Calculated properties

According to HSE06+D3(BJ), titanium molybdenum selenide (TiMoSe4) (space group C2/m) has a calculated band gap Eg of 0.00 eV.
At the vdW-DF3-opt2 level, the Sr-Ag-Al compound Sr2AgAl (space group P21/m) (remark: doubtful: it includes the strain energy of another functional's geometry) shows a formation energy from the elements of -0.24 eV atom⁻¹.
According to DFT (r2SCAN), the (11-20) surface of O3-NaTiS2 (space group R-3m) (13.9 Å film) has an average nearest-neighbor distance ⟨dNN⟩ of 2.494 Å, a slab thickness between the outermost nuclei of 12.78 Å and a shortest nearest-neighbor distance of 2.307 Å.
According to EAM (force field), the Cu-Au-Ag compound CuAuAg7 (space group P312) has an incompressibility of 112 GPa.
At the r²SCAN+D3(BJ)-ATM level, a neutral Ta-on-Mo antisite in Ta7Mo (space group Pmmm) (32-atom cell) shows a density of electronic states g(E) within roughly 0.4 eV on either side of the Fermi level of 1.142 states/eV per atom.
At the DFT (PBEsol) level, barium gold germanide (Ba2Au3Ge) (space group Pmm2) shows a density of electronic states g(E) within roughly 0.4 eV on either side of the Fermi level of 0.533 states/eV per atom, a modulus of rigidity (Hill average) of 18.47 GPa, a VRH-averaged elastic modulus E of 49.50 GPa and a Poisson's ratio (Voigt–Reuss–Hill average) of 0.340.
According to PBEsol+DMFT, an ultrathin sheet of tungsten molybdenum vanadium selenide (WMoVSe6) (space group Cm) (1L nanosheet) has a largest local d moment surviving at long times in the paramagnet of 0.630 μ_B, a largest instantaneous d-shell moment m_inst of 1.878 μ_B and a quasiparticle mass enhancement of 1.560.
According to r²SCAN+rVV10, a Cr-for-Nb substitution (Cr_Nb) in L12 NbRu3 (on 1 of 8 sublattice sites) (remark: doubtful) has a ΔE_sub of 1.39 eV.
At the hybrid DFT (HSE06) level, a (110) surface slab of Mn-Co-Al compound MnCo2Al (approx. thickness 10 Å, Zn instead of the outermost Al) shows a calculated band gap Eg of 0.00 eV.
At the HISS level, a (110) surface slab of Sc-Hf-Cu compound Sc2HfCu (around 9 Å in thickness, indices relative to the ordered structure's axes, outermost Cu exchanged for Mn) shows a calculated band gap Eg of 0.00 eV.
According to DFT (r2SCAN), Ga substituting for Pt in Pt2Si (space group I4/mmm) (6.25% Ga) has a length of lattice vector a of 3.946 Å, a unit-cell parameter c of 5.985 Å, a ⟨d⟩ from the doped site to its 10 NNs of 2.705 Å and a change in average atomic volume of 0.532 %.
According to MACE-MPA-0 (machine-learned potential), Y6C2PS3 (space group C2/m) has a wavenumber of the lowest-lying optical phonon at the Brillouin zone centre (negative if imaginary) of 114.0 cm^-1.
According to hybrid DFT (HSE06), a neutral interstitial Li atom (Li_i) in potassium strontium tin chloride (K2SrSnCl6) (space group R3) (simulation box of 30 atoms) has a calculated maximum bandgap in the neighbourhood of the Fermi energy of 1.959 eV, a calculated occupied-unoccupied gap of 1.784 eV, a total spin magnetic moment of the cell of 1 μ_B and a maximum local spin moment of 0.368 μ_B.
At the GW (G₀W₀@r²SCAN) level, a neutral vacancy on the S sublattice (V_S) (next to 4 Ca and 1 Sn) in calcium tin sulfide (Ca2SnS4) (space group Pbam) (simulation box of 28 atoms) shows a calculated maximum bandgap in the neighbourhood of the Fermi energy of 1.257 eV and a calculated occupied-unoccupied gap of 1.257 eV. When undoped Ca2SnS4 (orthorhombic) is measured, the band gap is 2.32 eV.
According to DFT (PBEsol), calcium nickel silicide (CaNiSi3) (space group I4mm) has an incompressibility of 106 GPa.
According to DFT (r2SCAN), the SnSi3C (010) surface (space group Imm2) (3.8 Å thick layer) has a workfunction of 4.46 eV.
According to DFT (r2SCAN), In2AlAsSb2 (space group I-4m2) has an atomic volume of 30.9 Å3/atom.
At the rMS-RPBEl level, a neutral vacancy on the P sublattice (V_P) in Hf4GePN2 (space group P-6m2) (32-atom supercell, referenced to the pure elements) (remark: doubtful: it includes the strain energy of another functional's geometry) shows a defect formation energy of 3.13 eV.
According to PET-OMAD-S (machine-learned potential), a Mg-for-Zn substitution (Mg_Zn) in Zr-Au-Zn compound Zr2AuZn (space group I4/mmm) (on 1 of 8 sublattice sites) has a ΔE_sub of 0.53 eV.
At the DFT-LDA level, an ultrathin sheet of titanium tin sulfide (TiSn3S8) (space group P2/m) (1L nanosheet) (remark: doubtful: it includes the strain energy of another functional's geometry) shows a formation energy from the elements of -0.68 eV atom⁻¹.
At the OFR2 level, the Cu-Al compound Cu7Al3 (space group C2/m) (remark: doubtful: it includes the strain energy of another functional's geometry) shows a formation energy from the elements of -0.19 eV atom⁻¹.
According to DFT (r2SCAN), the Cr-Mo-Ru compound CrMoRu6 (space group P-6m2) has a density of electronic states g(E) within roughly 0.4 eV on either side of the Fermi level of 1.006 states/eV per atom, a modulus of rigidity (Hill average) of 168.3 GPa, a VRH-averaged elastic modulus E of 429.2 GPa, an alloy formation enthalpy from the P63/mmc parent compounds CrRu3 and MoRu3 of 16.70 meV/atom, a Poisson's ratio (Voigt–Reuss–Hill average) of 0.275 and a vL (polycrystal) of 6.846 km/s.
At the MS2 level, a Sb-for-Se substitution (Sb_Se) (site 1 of 4) in TaW3S4Se4 (space group Cm) (25% Sb-doped) shows a density of electronic states g(E) within roughly 0.4 eV on either side of the Fermi level of 0.239 states/eV per atom.
According to hybrid DFT (HSE06), cesium palladium cobalt sulfide (Cs2Pd2CoS4) (space group Fmmm) has a calculated maximum bandgap in the neighbourhood of the Fermi energy of 1.849 eV, a calculated occupied-unoccupied gap of 1.849 eV and a maximum local spin moment of 1.088 μ_B.